Computed values

| Crystal | Space group | System | Method | Remark | Electron band mass [m0] |
|---|---|---|---|---|---|
| InTeI | No. 14 | - | r2SCAN+D3(BJ) | - | 1.11 |
| Zn3CdSe4O12 | P-1 | - | LDA | doubtful | 1.56 |
| TiZrSrBaO6 | No. 216 | - | PBEsol | - | 0.58 |
| 2H-SnS2 | P-3m1 | sheet, 3 layers | PBE+D3(BJ) | - | 0.39 |